Calculations on the band of the rock of SbH2 bonded to Ge (one mode per cell) at the reacting site after the step SbH3(g) → SbH2* + H* (at the two atoms of one dimer (bare Ge and bare Ge)) on otherwise H-covered Si(001)-2×1 (2.4 nm² cell) with r2SCAN+rVV10 (remark: the product may have lower forms) yield a ν̃_harm of 517 cm^-1 and a harmonic frequency with H replaced by D of 370 cm^-1. Calculations on solid Zr(C8H13O3)4 (C8H13O3 has SMILES CC([O-])=CC(=O)OC(C)(C)C) (molecular crystal, space group I41/a, 2 formula units per primitive cell) with r2SCAN-D4//rev-vdW-DF2 (remark: the same calculation in rev-vdW-DF2 missed its lab check on differences between like compounds) yield a magnitude of the static lattice energy (vibrations neglected) of 176.1 kJ/mol, a molar sublimation enthalpy Δ_subH_m(298 K) of 171.9 kJ/mol and a D4 contribution to ΔE_sub (static) of 117.7 kJ/mol. With RPBE on r2SCAN geometries, we obtain for the ruthenium interstitial in tetragonal Ti2N [#136] (remark: not checked against measurements; a lower, disordered structure isn't counted) a heat of solution of Ru from bulk ruthenium of 4.33 eV. Calculations on atomic H adsorbed on Ir(111) precovered with 6.8 CN per nm² (1.03 nm² cell) with optB88-vdW//rev-vdW-DF2 (remark: the same calculation in rev-vdW-DF2 missed its lab check on clean surfaces; the layer rearranges into a higher form than its reference, and a lower one may exist; the search may have missed a lower arrangement of the layer) yield a formation energy referenced to gas-phase H2 of -0.23 eV and a ΔΔE_ads vs. clean surface (positive = weaker binding) of 0.24 eV. Calculations on the elementary step CF3C(O)CO* + * → CF3CO* + CO* on Rh(211) with harmonic transition-state theory on r2SCAN+rVV10//rev-vdW-DF2 (remark: the same calculation in rev-vdW-DF2 missed its lab check on barriers; the slab's lower magnetic state isn't used) yield a log10 k_fwd (s⁻¹) at 200 °C of 9.0, a log10 k_fwd (s⁻¹) at 300 °C of 9.7, a log10 k_fwd (s⁻¹) at 400 °C of 10.2 and a common logarithm of the rate constant of the back reaction in s⁻¹ per site, at 300 °C and unit coverages of -1.2. With CCSD(T)//ωB97X-D3(BJ), we obtain for the gas-phase dissociative electron attachment e⁻ + BH(NMe2)2 → B(NMe2)2⁻ + H (remark: not checked against measurements) a thermodynamic energy threshold E_thr at 0 K of 4.50 eV. Calculations on aqueous-phase [Co(C2H4O7P2)(H2O)3]− (octahedral, quintet, ligand bound by 1 alcohol O and 2 phosphoryl O, protonated at phosphoryl O; ligand, in any protonation state: 1-hydroxyethane-1,1-diphosphonate) with ωB97M-V/SMD//B3LYP-D4 with 12 explicit outer waters (remark: a ligand is largely a radical, so the oxidation state is only formal) yield a Σq_IAO(outer H2O) of -0.21 e. With ωB97X-D3(BJ), we obtain for gaseous MoCl⁺ (quintet, cation of: molybdenum monochloride) a stockholder (Hirshfeld) charge on Mo of 1.09 e, a stockholder (Hirshfeld) charge on Cl of -0.10 e, a spin population (Hirshfeld) of the molybdenum atom of 3.79 and a spin population (Hirshfeld) of the chlorine atom of 0.21.